Computed values

Q: What does r²SCAN ΔSCF on r²SCAN+rVV10 geometries give for an F atom (bonded to Ta, and to Al of the surface; one of 2 alike) of intact adsorbed TaF5 on pristine NiAl(110) (coverage 1.08 × 10¹⁴ cm⁻²) (remark: not checked against measurements)?
A: The ΔE_B(F 1s) + Φ(adsorbate-free surface), relative to the average over 5 F bonded to Ta in gaseous TaF5 is -3.24 eV, the initial-state part of the F 1s shift (relative to F bonded to Ta in gaseous TaF5, a mean over 5 such atoms, after adding the adsorbate-free surface's work function) is -0.66 eV and the final-state (screening) part of the F 1s shift (relative to F bonded to Ta in gaseous TaF5, a mean over 5 such atoms, after adding the adsorbate-free surface's work function) is -2.58 eV.

Q: What does RPBE ΔSCF on r²SCAN+rVV10 geometries give for an F atom (bonded to C; F-C 1.37 Å; one of 4 alike) of intact adsorbed hexafluorobutadiene on bare CoSi2(111) slab whose topmost trilayer is Si–Co–Si (coverage 0.91 × 10¹⁴ cm⁻²) (remark: not checked against measurements; at best metastable, as a reacted form is lower)?
A: The ΔE_B(F 1s) + Φ(adsorbate-free surface), relative to gaseous C4F6 F bonded to C at 1.31 Å is -3.64 eV.

Q: What does PBEsol ΔSCF on r²SCAN+rVV10 geometries give for an F atom (bonded to Si; F-Si 1.63 Å) of intact adsorbed SiF4 on pristine (-111) facet of m-ZrO2 (coverage 0.75 × 10¹⁴ cm⁻²) (remark: not checked against measurements; at best metastable, as a reacted form is lower)?
A: The F 1s binding energy shift relative to F bonded to Si in gas-phase SiF4 is -4.06 eV.

Q: What does RPBE ΔSCF on r²SCAN+rVV10 geometries give for an F atom (in F3S, which has no bond to the surface; bonded to S; one of 3 alike) of reacted SF6 (split into F3S (with no bond to the surface) and 3 × F (on Cu)) on bare (100)-oriented copper surface (coverage 0.99 × 10¹⁴ cm⁻²) (remark: not checked against measurements; other products may be lower; a charge-transfer final state, so the main line may lie higher)?
A: The BE(F 1s) + Φ(adsorbate-free surface) − BE(F 1s, F bonded to S in SF6 gas) is -2.94 eV.